Computed values

amorphous indium gallium oxide with an atomic In:Ga ratio of 3:1, H atom (of a hydroxyl; nearest O at 0.969 and 2.19 Å; its O has Ga at 2.24 Å (which has 6 O), In at 2.26 Å (5 O), In at 2.28 Å (6 O)) at interstitial H (charge -1; as a hydroxyl; nearest metals Ga at 2.4 Å, In at 2.6 Å, In at 2.7 Å, In at 2.8 Å and In at 2.9 Å); LAK on r2SCAN geometries (remark: such values missed their lab check, which had only other elements; a learned potential made the glass; metals trap two of the electrons, and in HSE06 such forms are almost never as stable as charge +1; includes a lasting rearrangement of the glass); ²H C_Q 0.285 MHz; EFG asymmetry parameter η 0.03
amorphous In-Ga-Zn-O (In:Ga:Zn = 2:3:1), H atom (of a hydroxyl; nearest O at 0.982 and 1.91 Å; its O has Ga at 1.95 Å (which has 5 O), In at 2.18 Å (6 O), In at 2.51 Å (5 O)) at interstitial H (charge -1; as a hydroxyl; nearest metals Ga at 2.5 Å, In at 2.6 Å, In at 2.7 Å, In at 3.0 Å and In at 3.2 Å); LAK on r2SCAN geometries (remark: such values missed their lab check, which had only other elements; a learned potential made the glass; it may ionize in a larger cell; metals trap two of the electrons, and in HSE06 such forms are almost never as stable as charge +1); ²H C_Q 0.242 MHz; EFG asymmetry parameter η 0.09
amorphous indium zinc oxide with an atomic In:Zn ratio of 1:5, H atom (of a hydroxyl; nearest O at 0.967 and 2.48 Å; its O has Zn at 1.99 Å (which has 5 O), Zn at 2.03 Å (4 O), Zn at 2.15 Å (5 O)) at interstitial H (charge +1; as a hydroxyl; nearest metals Zn at 2.2 Å, Zn at 2.3 Å, Zn at 2.5 Å, Zn at 2.8 Å and Zn at 2.9 Å); LAK on r2SCAN geometries (remark: such values missed their lab check, which had only other elements; a learned potential made the glass); ²H C_Q 0.307 MHz; EFG asymmetry parameter η 0.02
amorphous indium zinc oxide with an atomic In:Zn ratio of 1:2, H atom (of a hydroxyl; nearest O at 0.971 and 2.00 Å; its O has Zn at 2.01 Å (which has 5 O), In at 2.16 Å (6 O)) at interstitial H (charge -1; as a hydroxyl; nearest metals Zn at 2.2 Å, In at 2.5 Å, Zn at 2.5 Å, Zn at 2.6 Å and Zn at 2.7 Å); LAK on r2SCAN geometries (remark: such values missed their lab check, which had only other elements; a learned potential made the glass; it may ionize in a larger cell; metals trap two of the electrons, and in HSE06 such forms are almost never as stable as charge +1; includes a lasting rearrangement of the glass); ²H C_Q 0.271 MHz; EFG asymmetry parameter η 0.06